DFT results

At the r²SCAN level, the (100) face of CoFe2Mn2 (C2/m) (17.2 Å film) shows a work function of 4.0 eV. At the PBE0@PBE level, GeSiO4 (P21) shows a calculated band gap of 6.9 eV. According to LAK, a neutral S vacancy (site 2 of 2) in a sheet of Al4TeSeS2 (32-atom cell) (remark: doubtful) has an electron affinity of 4.1 eV. When HgTe (F-43m) is measured, the electron affinity is 5.5 eV. At the LDA level, the (110) face of zinc-blende HgTe (13.8 Å film) shows an electron affinity of 4.8 eV.